Simulation summary

Crystal; Space group; System; Theory; Remark; Result
cadmium manganese telluride (CdMnTe2); No. 164; (10-10)-oriented surface, 11.0-Å-thick slab; PBE; not the ground state; "density of states within about 0.2 eV of the Fermi energy 0.328 states/eV per atom; spin polarization around the Fermi energy 2.29 %; largest atomic spin magnetic moment 4.212 Bohr magnetons"
(1 1 0)-oriented intermetallic IrInBi surface; No. 216; 11.4-Å-thick slab; LDA; -; density of states within about 0.2 eV of the Fermi energy 0.549 states/eV per atom
ordered ZnS0.5Se0.5; No. 156; neutral V_S defect (site 1 of 3), 36-atom supercell, elemental reference states; PBE; -; formation energy 3.5 eV
(1 0 0)-oriented intermetallic PdCu5 surface; No. 12; 6.3-Å-thick slab; PBEsol; -; density of states within about 0.2 eV of the Fermi energy 0.416 states/eV per atom